Simulation summary

Bi2Sb2S3Se3, freestanding sheet | HSE06 | calculated largest Eg near the Fermi energy: 1.554 eV | calculated E_gap (HOMO-LUMO): 1.554 eV
BeZn3S2Se2 in Cmm2 | PBEsol | calculated largest Eg near the Fermi energy: 2.101 eV | calculated E_gap (HOMO-LUMO): 2.101 eV
Cd3Hg2ZnTe6 in P1, neutral Te vacancy (site 1 of 6), 36-atom cell | MN12-SX | calculated largest Eg near the Fermi energy: 1.499 eV | calculated E_gap (HOMO-LUMO): 1.499 eV
LiTlZnSe2 in C2/m, no. 12, point defect Zn_Tl^0, 30-atom cell | HSE06 | calculated largest Eg near the Fermi energy: 1.368 eV | calculated E_gap (HOMO-LUMO): 0.000 eV
SiGe2N4 in P21/m, no. 11, point defect In_Ge (site 2 of 2), 1 in 8 | HSE06 | calculated largest Eg near the Fermi energy: 3.201 eV | calculated E_gap (HOMO-LUMO): 0.000 eV | total magnetic moment per cell: 0.995 μB | maximum local spin moment: 0.322 μB
Zn6SSe5 in Pmm2, no. 25, point defect Fe_Zn (site 3 of 4), 1 in 24 | GW (G0W0 from r2SCAN) (remark: doubtful) | calculated largest Eg near the Fermi energy: 1.254 eV
HfTiO4 in P-421m, N substituting for O (next to 2 Hf and 1 Ti), 1 in 16 | B3LYP (remark: doubtful) | calculated largest Eg near the Fermi energy: 2.469 eV [measured: HfTiO4 (orthorhombic, Pbcn): optical gap = 3.42 eV (film, annealed, indirect allowed transition, XPS Hf:Ti 0.38:0.62, optical absorption)]
Ba2OsHO6 in Cm, no. 8, point defect V_O^0 (site 1 of 5), 30-atom cell | HSE06 (remark: not the ground state; doubtful) | calculated largest Eg near the Fermi energy: 1.408 eV
CsPS3 in Immm, no. 71, point defect V_S^0 (4-fold site), 40-atom cell | HSE06 | calculated largest Eg near the Fermi energy: 3.075 eV | calculated E_gap (HOMO-LUMO): 3.075 eV
IrAlF6 in R-3, neutral Ir vacancy, 32-atom cell | PBEsol (remark: doubtful) | calculated largest Eg near the Fermi energy: 1.780 eV
Ge4Si3 in Cm, neutral Si vacancy (site 4 of 6), 42-atom cell | HSE06 (remark: doubtful: a label or description may not fit the structure that was computed) | calculated largest Eg near the Fermi energy: 0.293 eV
Al4CO4 in Cmc21, no. 36, point defect Br_O (site 2 of 3), 1 in 16 | HSE06 (remark: doubtful: a hybrid seldom loses a moment, so this one has probably kept a false state from its start) | calculated largest Eg near the Fermi energy: 1.938 eV | calculated E_gap (HOMO-LUMO): 0.000 eV | total magnetic moment per cell: 0.000 μB | maximum local spin moment: 0.000 μB
Y3PO3 in P-1, no. 2, point defect N_O (site 3 of 3), 1 in 12 | HSE06 | calculated largest Eg near the Fermi energy: 1.789 eV | calculated E_gap (HOMO-LUMO): 0.000 eV
Rb2AsP2 in Fmmm, no. 69, point defect As_P^0, 50-atom cell | r2SCAN+D3(BJ) | calculated largest Eg near the Fermi energy: 0.848 eV | calculated E_gap (HOMO-LUMO): 0.848 eV
LaHCl2 in R3m, no. 160, point defect V_Cl^0 (site 1 of 2), 28-atom cell | rVV10 | calculated largest Eg near the Fermi energy: 3.170 eV | calculated E_gap (HOMO-LUMO): 0.562 eV
MgAl2O4 spinel in Fd-3m, no. 227, point defect Mn_Al, 1 in 16 | TPSSh | calculated largest Eg near the Fermi energy: 2.119 eV | calculated E_gap (HOMO-LUMO): 1.923 eV | total magnetic moment per cell: 4 μB | maximum local spin moment: 3.696 μB